First-principles data

monoclinic FeTi15S32 (space group C2, no. 5) by r2SCAN => shear modulus 32 GPa, Young's modulus 79 GPa
tetragonal ZrTa2N (space group P4/nmm, no. 129) by r2SCAN => shear modulus 91 GPa, Young's modulus 241 GPa
hexagonal Zr5Ga3C (space group P63/mcm, no. 193) by r2SCAN => shear modulus 75 GPa, Young's modulus 187 GPa
Ba7Sr8Pb(O2)16 (space group P1) by r2SCAN => shear modulus 31 GPa, Young's modulus 82 GPa
Ca4Te3S (space group P-43m) by r2SCAN+rVV10 => shear modulus 4 GPa, Young's modulus 11 GPa
orthorhombic Mg2Ag5Sn (space group Pbam, no. 55) by r2SCAN => shear modulus 21 GPa, Young's modulus 58 GPa
SrHf(BO3)2 (space group R-3) by r2SCAN+rVV10 => shear modulus 52 GPa, Young's modulus 135 GPa
β-PbO (space group Pbcm, no. 57) by r2SCAN+rVV10 => shear modulus 15 GPa, Young's modulus 38 GPa
SrCuSF (space group P4/nmm) by r2SCAN => shear modulus 37 GPa, Young's modulus 95 GPa
hexagonal TmPt2B (space group P6222, no. 180) by r2SCAN => shear modulus 56 GPa, Young's modulus 153 GPa
monoclinic YCu2Te3 (space group C2/m, no. 12) by r2SCAN+rVV10 => shear modulus 14 GPa, Young's modulus 37 GPa
monoclinic Mo2NiP (space group C2/m, no. 12) by r2SCAN => shear modulus 100 GPa, Young's modulus 267 GPa
monoclinic CuGe2As3 (space group Cc, no. 9) by r2SCAN => shear modulus 43 GPa, Young's modulus 107 GPa
rock-salt RbCl (space group Fm-3m) by r2SCAN+rVV10 => shear modulus 9 GPa, Young's modulus 23 GPa; vs observed: shear modulus 7.73 GPa (rock salt, 300 K, Hill average from single-crystal stiffnesses, ultrasonic pulse), Young's modulus 19 GPa (polycrystal, 298 K)
FeO (space group I-4m2) by r2SCAN+U => shear modulus 29 GPa, Young's modulus 80 GPa; vs observed: FeO (cubic, Fm-3m): shear modulus 46.8 GPa (single crystal, isotropic average from single-crystal constants, nonstoichiometric wüstite, zero-pressure value of linear fit, GHz ultrasonic interferometry)
Tl2Te3 (space group Cc) by r2SCAN+rVV10 => shear modulus 8 GPa, Young's modulus 21 GPa